PBE gives CaB2PtO6 (No. 148) (+1% biaxial strain in the (10-10) plane) (remark: doubtful) an effective mass of electrons of 2.80 m_0. rigid-ion Morse (force field) gives MnZrO3 (No. 148) a cell volume per atom of 12.7 A^3/atom. r2SCAN+D3(BJ) gives CdZnTe2 (No. 156) a bulk modulus B_0 of 46 GPa. PBEsol gives LaAg2 (Imma) (+3% biaxial strain in the (010) plane, other dimensions held) a mean NN distance of 2.984 Å, a shortest La–X distance (X in the first shell) of 3.274 Å and a first-shell La bond distance (max.) of 3.620 Å. PBE predicts that InB2N3 (Cm) has a calculated energy gap of 2.37 eV. PET-OMat-S (machine-learned potential) gives Ag2PdSn (No. 156) a bulk modulus B_0 of 77 GPa. PBE gives SrHfSb2Te2 (No. 99) (-2.25% biaxial strain in the (100) plane) a cell volume per atom of 28.6 A^3/atom. PBE0@PBE gives Li8GeO6 (R-3) a calculated lowest direct band-gap energy E_dir of 6.711 eV. PBE gives KLiTa2O6 (No. 155) an effective mass of electrons of 0.49 m_0. HSE06@PBE predicts that Al3P2As (I-4m2) has a calculated energy gap of 2.16 eV. PBE predicts that PbV3Ge4 (No. 38) has a net magnetic moment μ of 0.12 μB/atom. PBEsol gives Ca6As2Cl3Br3 (No. 47) a lattice parameter along the a axis of 5.723 Å, a unit-cell edge length b of 5.837 Å, a c-axis lattice parameter of 11.56 Å, a density of 3.166 g/cm3, a mean NN distance of 2.865 Å and a shortest Br–X distance (X in the first shell) of 2.861 Å. PET-OMat-S (machine-learned potential) predicts that Cd3Zn2S5 (No. 160) (-1% uniaxial strain along [11-20]) has a cell volume per atom of 23.6 A^3/atom. PBEsol predicts that CaZrFe4 (No. 216) has a cell volume per atom of 14.3 A^3/atom. PBE gives Ge6TeSe5 (No. 8) (+2.4% uniaxial strain along [001]) a calculated energy gap of 0.28 eV. PBE gives W5Nb (No. 65) a density of 17.08 g/cm3, a mean NN distance of 2.750 Å, a lattice parameter along the a axis of 3.196 Å, a unit-cell edge length b of 4.522 Å, a c-axis lattice parameter of 13.62 Å and a ⟨d_NN⟩ (Nb site, 8-fold coordination) of 2.798 Å. AM05 gives CdZnO2 (P4/mmm) (remark: doubtful) a density of states N(E) averaged over approximately E_F ± 0.2 eV of 0.041 states/eV per atom. PBE gives CoPtCu (No. 156) a cell volume per atom of 13.2 A^3/atom. PBE predicts that Mn2SeTe (No. 187) (+1% biaxial strain in the (11-20) plane, other dimensions held) has a mean NN distance of 2.746 Å, a shortest Te–X distance (X in the first shell) of 2.845 Å and a first-shell Te bond distance (max.) of 2.853 Å. PBE predicts that BaSrTi2O6 (P4/mmm) (on the lattice of BaSrHf2O6) (remark: doubtful) has a m_h* (harmonic average over directions) of 1.333 m_0. PBE+D3(BJ) gives AlB2As3 (No. 164) (at 1.5 GPa) a cell volume per atom of 15.8 A^3/atom. PBE predicts that Mn2CoNi (Pmmm) (-1.2% biaxial strain in the (010) plane) has a cell volume per atom of 11.1 A^3/atom. PBEsol predicts that LiHgAs3O6 (No. 146) (remark: without LO-TO splitting) has a highest optical phonon frequency at Γ of 828 cm⁻¹. SevenNet-0 (machine-learned potential) gives AlIn3O6 (R32) (R3 order with 38% unlike pairs) a cell volume per atom of 12.1 A^3/atom.